DFT results

formula, case, functional, remark, highest harmonic vibrational wavenumber of the guest in the rigid glass [cm-1], rigid-host harmonic frequency ω of guest mode 2 (in descending order of frequency) [cm-1], 3rd highest harmonic frequency of the guest (host atoms fixed) [cm-1], harmonic vibrational frequency of the guest's 4th highest mode with the glass atoms frozen [cm-1], harmonic vibrational frequency of the guest's 5th highest mode with the glass atoms frozen [cm-1], harmonic vibrational frequency of the guest's 6th highest mode with the glass atoms frozen [cm-1]
glassy SiO₂ of low density, "one HCl molecule, at rest in the deepest energy well of a single cell, centered 3.21 Å from the closest atom of the undisturbed matrix, with a closest contact of 1.95 Å between H and O", r2SCAN+rVV10, the glass is a bond-switching model, 2750, 470, 320, 100, 60, 40